{"formula": "amorphous InGaZnO₄ surface with OH at an areal density of 6.9 nm⁻²", "case": "Si atom (in C6H15O3Si; bonded to 3 O, and to O of the surface) of the adsorbed product of the step O-H* + Si(OEt)4 → O-Si(OEt)3* + EtOH, coverage 0.86 per nm²", "xc": "PBEsol ΔSCF on r2SCAN+rVV10 geometries", "remark": "not checked against measurements; one small patch, and a learned potential made the glass; the surface is metastable, as it has a lower form; the product may have lower forms", "core-level Si 2p3/2 binding-energy shift (relative to Si bonded to 4 O in gaseous Si(OEt)4) [eV]": -0.73}
{"formula": "Mo(110)-(2×1)-O (θ = 1/2, 3-fold hollow sites)", "case": "Si atom (in C3H9Si; bonded to 3 C, and to O of the surface) of reacted SiMe3(OEt) (split into C3H9Si (on O) and C2H5O (on Mo)), coverage 0.89 per nm²", "xc": "RPBE ΔSCF on r2SCAN+rVV10 geometries", "remark": "not checked against measurements; other products may be lower", "core-level Si 2p3/2 binding-energy shift (relative to Si bonded to O and 3 C in gaseous SiMe3(OEt), after adding the adsorbate-free surface's work function) [eV]": -0.13}
{"formula": "AlN(0001) with NH₂ (θ = 3/4) and NH₃ (θ = 1/4) coadsorbed on separate top-layer Al atoms", "case": "Si atom (in Cl5Si2; bonded to 2 Cl and Si, and to N of the surface) of reacted Si2Cl6 (split into Cl5H2NSi2 (with NH2 from the slab, with no bond to the surface) and Cl (on Al)), coverage 1.00 per nm²", "xc": "PBEsol ΔSCF on r2SCAN+rVV10 geometries", "remark": "not checked against measurements; the slab has an unscreened polarization field; other products may be lower", "ΔE_B(Si 2p3/2) relative to Si coordinated by 3 Cl and one Si in Si₂Cl₆ gas [eV]": -2.45}
{"formula": "dehydrated amorphous SiO₂ surface exposing strained silicon atoms and bearing 1.4 free OH groups per square nanometer", "case": "Si atom (in C8H11O2Si; bonded to 2 O and C, and to O of the surface) of reacted SiPh(OMe)3 (split into C8H11O2Si (on O) and CH3O (on Si)), coverage 0.69 per nm²", "xc": "PBEsol ΔSCF on r2SCAN+rVV10 geometries", "remark": "not checked against measurements; one small patch, and a learned potential made the glass; the surface is metastable, as it has a lower form; other products may be lower", "core-level Si 2p3/2 binding-energy shift (relative to Si bonded to 3 O and C in gaseous SiPh(OMe)3) [eV]": -0.38}
{"formula": "clean NiSi(010) surface (indexed in Pnma with b as the shortest axis)", "case": "Si atom (in H7NSi3; bonded to 2 H and N, and to Ni of the surface) of reacted trisilylamine (split into H7NSi3 (on Ni and Si), H (on Si) and H (on Ni)), coverage 0.89 per nm²", "xc": "PBEsol ΔSCF on r2SCAN+rVV10 geometries", "remark": "not checked against measurements; the thin slab distorts; the surface is metastable, as it has a lower form; other products may be lower", "Si 2p3/2 core-level shift (CLS) referenced to Si coordinated by 3 H and N in gas-phase SiH₃(NSi₂H₆), aligned to the vacuum level by adding the adsorbate-free surface's work function [eV]": -2.01}
{"formula": "amorphous Al2O3 with 7.2 OH per nm²", "case": "Si atom (bonded to O and 3 C) of intact adsorbed SiMe3(OEt), coverage 0.90 per nm²", "xc": "PBEsol ΔSCF on r2SCAN+rVV10 geometries", "remark": "not checked against measurements; one small patch, and a learned potential made the glass; the surface is metastable, as it has a lower form", "core-level Si 2p3/2 binding-energy shift (relative to Si bonded to O and 3 C in gaseous SiMe3(OEt)) [eV]": 0.43}
{"formula": "clean Cu(100)", "case": "Si atom (in SiH2; bonded to 2 H, and to 4 Cu of the surface) of reacted SiH4 (split into SiH2 (on Cu) and 2 × H (on Cu)), coverage 0.99 per nm²", "xc": "PBEsol ΔSCF on r2SCAN+rVV10 geometries", "remark": "not checked against measurements; other products may be lower", "shift in Si 2p3/2 core ionisation energy (binding energy plus adsorbate-free surface work function) relative to silicon attached to 4 H in SiH₄ gas [eV]": -2.31}
{"formula": "amorphous HfO₂ surface with OH at an areal density of 6.7 nm⁻²", "case": "Si atom (in Cl3Si; bonded to 3 Cl, and to O of the surface) of reacted SiCl4 (split into Cl3Si (on O) and Cl (on Hf)), coverage 0.84 per nm²", "xc": "HSE06 ΔSCF on r2SCAN+rVV10 geometries", "remark": "not checked against measurements; one small patch, and a learned potential made the glass; other products may be lower", "Si 2p3/2 binding energy shift relative to Si bonded to 4 Cl in gas-phase SiCl₄ [eV]": -2.16}
{"formula": "bare W(110)", "case": "Si atom (in C5H16NSi2; bonded to N and 3 C) of reacted SiMe3(NHSiMe3) (split into C5H16NSi2 (on W) and CH3 (on W)), coverage 0.88 per nm²", "xc": "RPBE ΔSCF on r2SCAN+rVV10 geometries", "remark": "not checked against measurements; other products may be lower", "core-level Si 2p3/2 binding-energy shift (relative to Si bonded to N and 3 C in gaseous SiMe3(NHSiMe3), after adding the adsorbate-free surface's work function) [eV]": -0.10}
{"formula": "bare Si(100) p(2×2) surface with tilted dimers", "case": "Si atom (in C3H9Si; bonded to 3 C, and to Si of the surface) of reacted SiMe3(OH) (split into C3H9Si (on Si) and OH (on Si)), coverage 0.85 per nm²", "xc": "r2SCAN ΔSCF on r2SCAN+rVV10 geometries", "remark": "not checked against measurements; other products may be lower", "core-level Si 2p3/2 binding-energy shift (relative to Si bonded to O and 3 C in gaseous SiMe3(OH)) [eV]": -1.65, "initial-state part of the Si 2p3/2 shift (relative to Si bonded to O and 3 C in gaseous SiMe3(OH)) [eV]": 0.61, "final-state (screening) part of the Si 2p3/2 shift (relative to Si bonded to O and 3 C in gaseous SiMe3(OH)) [eV]": -2.26}
{"formula": "clean Ru(0001)", "case": "Si atom (bonded to N and 3 C) of intact adsorbed SiMe3(NEt2), coverage 0.99 per nm²", "xc": "r2SCAN ΔSCF on r2SCAN+rVV10 geometries", "remark": "not checked against measurements; the hole is probably overscreened in this small cell", "core-level Si 2p3/2 binding-energy shift (relative to Si bonded to N and 3 C in gaseous SiMe3(NEt2), after adding the adsorbate-free surface's work function) [eV]": 0.42, "final-state (screening) part of the Si 2p3/2 shift (relative to Si bonded to N and 3 C in gaseous SiMe3(NEt2), after adding the adsorbate-free surface's work function) [eV]": -1.79}
{"formula": "bare Ir(111)", "case": "Si atom (bonded to 2 N and 2 C) of intact adsorbed SiMe2(NMe2)2, coverage 0.98 per nm²", "xc": "r2SCAN ΔSCF on r2SCAN+rVV10 geometries", "remark": "not checked against measurements; the hole is probably overscreened in this small cell", "core-level Si 2p3/2 binding-energy shift (relative to Si bonded to 2 N and 2 C in gaseous SiMe2(NMe2)2, after adding the adsorbate-free surface's work function) [eV]": 1.41, "final-state (screening) part of the Si 2p3/2 shift (relative to Si bonded to 2 N and 2 C in gaseous SiMe2(NMe2)2, after adding the adsorbate-free surface's work function) [eV]": -1.89}
{"formula": "clean C54-TiSi₂(001)", "case": "Si atom (bonded to 3 C and Cl) of intact adsorbed SiMe3Cl, coverage 0.64 per nm²", "xc": "PBEsol ΔSCF on r2SCAN+rVV10 geometries", "remark": "not checked against measurements; the thin slab distorts; the surface is metastable, as it has a lower form; at best metastable, as a reacted form is lower", "ΔBE(Si 2p3/2) vs. Si bonded to 3 C and Cl in Me3SiCl(g) after adding Φ of the adsorbate-free surface [eV]": -1.08}
{"formula": "clean (110)-oriented RuAl surface", "case": "Si atom (in Cl2Si; bonded to 2 Cl, and to Ru of the surface) of reacted SiCl4 (split into Cl2Si (on Ru) and 2 × Cl (on Al and Ru)), coverage 1.00 per nm²", "xc": "RPBE ΔSCF on r2SCAN+rVV10 geometries", "remark": "not checked against measurements; other products may be lower", "shift in Si 2p3/2 core ionisation energy (binding energy plus adsorbate-free surface work function) relative to silicon attached to 4 Cl in SiCl₄ gas [eV]": -4.66}
{"formula": "bare Co(0001)", "case": "Si atom (in Cl2Si; bonded to 2 Cl, and to 3 Co of the surface) of reacted Si2Cl6 (split into Cl3Si2 (on Co) and 3 × Cl (on Co)), coverage 1.19 per nm²", "xc": "RPBE ΔSCF on r2SCAN+rVV10 geometries", "remark": "not checked against measurements; other products may be lower", "Si 2p3/2 core-level shift relative to Si bonded to 3 Cl and one Si in gas-phase Si₂Cl₆ after adding the work function of the adsorbate-free surface [eV]": -3.51}
{"formula": "bare Rh(111)", "case": "Si atom (bonded to 3 Rh of the surface) of the adsorbed product of the step SiH3* → SiH2* + H* (earlier: SiH4 dissociates at its bond to H), coverage 1.01 per nm²", "xc": "r2SCAN ΔSCF on r2SCAN+rVV10 geometries", "remark": "not checked against measurements; two H had left the Si atom beforehand, which the equation doesn't show; the product may have lower forms", "shift in Si 2p3/2 core ionisation energy (binding energy plus adsorbate-free surface work function) relative to silicon attached to 4 H in SiH₄ gas [eV]": -3.38, "initial-state Si 2p3/2 CLS vs Si bonded to 4 H in SiH₄(g), after adding Φ of the adsorbate-free surface [eV]": 1.01, "core-hole relaxation component of the silicon 2p3/2 binding energy shift relative to Si bonded to 4 H in an isolated SiH₄ molecule, vacuum-aligned by adding the work function of the adsorbate-free slab [eV]": -4.39}
{"formula": "β-Si₃N₄ (0001) facet functionalized with NH₂ at 6.0/nm² and NH at 6.0/nm²", "case": "Si atom (in ClH7HfN3Si; bonded to 2 H, 2 N and Cl) of the adsorbed product of the step Hf-N-H* + SiH2Cl2 → Hf-N-SiH2Cl* + HCl (earlier: HfCl4 binds at N-H and loses Cl as HCl, then NH3 replaces the grafted group's Cl with NH2, releasing HCl (three times)), coverage 0.67 per nm²", "xc": "HSE06 ΔSCF on r2SCAN+rVV10 geometries", "remark": "not checked against measurements; the product may have lower forms", "Si 2p3/2 CLS (reference: Si bonded to 2 H and 2 Cl in SiH₂Cl₂ gas) [eV]": -4.81}
{"formula": "clean, distorted cubic TaN(100) surface", "case": "Si atom (in C3H9Si; bonded to 3 C, and to N of the surface) of reacted SiHMe3 (split into C3H9Si (on N) and H (on Ta)), coverage 0.65 per nm²", "xc": "PBEsol ΔSCF on r2SCAN+rVV10 geometries", "remark": "not checked against measurements; the thin slab distorts; the surface is metastable, as it has a lower form; the slab is probably too thin, so it may be 0.4 eV off; other products may be lower", "core-level Si 2p3/2 binding-energy shift (relative to Si bonded to H and 3 C in gaseous SiHMe3, after adding the adsorbate-free surface's work function) [eV]": -1.29}